Q: What does PET-OMAD-S (machine-learned potential) give for Ba2SrCaS4 (space group P2/m) (+2.25% uniaxial strain along [100], other dimensions held)?
A: The lowest zone-center optical phonon frequency (negative if imaginary) is 63.84 cm^-1.

Q: What does WC give for CoIn$_4$ (space group I4/mmm)?
A: The lowest zone-center optical phonon frequency (negative if imaginary) is 11.04 cm^-1.

Task: estimate the Stillinger-Weber (force field) result for Zn3STe2 (space group Cmc21).
Answer: lowest zone-center optical phonon frequency (negative if imaginary) 75.15 cm^-1

Task: estimate the PBEsol result for B2 cobalt aluminide ((111) in-plane biaxial strain of +3%, no out-of-plane cell relaxation).
Answer: lowest zone-center optical phonon frequency (negative if imaginary) 290.4 cm^-1